Computed values

| compound | symmetry | method | result |
|---|---|---|---|
| ZrHf2N4 | Cmcm | r²SCAN | hole effective mass along [001] 0.39 m₀; hole effective mass along b 2.1 m₀; a-axis hole effective mass 3.9 m₀ |
| ReU2Si3 | P63/mmc | r²SCAN | electronic density of states N(EF) with SO coupling 1.27 per eV per atom |
| Ga6InMg5 | Immm | r²SCAN | electric field gradient Vzz at In 4.58 ×10²¹ V/m²; EFG asymmetry parameter η at the In site 0.85; In NQCC (absolute value) 85.5 MHz; max. NQR freq. (In) 13.4 MHz |
| ScOF | Fddd | r2SCAN shifted to the HSE06 gap | refractive index n (λ → ∞) 1.80; clamped-ion dielectric permittivity ε(∞) 3.25; 589 nm refractive index 1.83; zero-frequency electronic birefringence Δn(0) 0.054; birefringence at a wavelength of 589 nm 0.057; V-number 49 |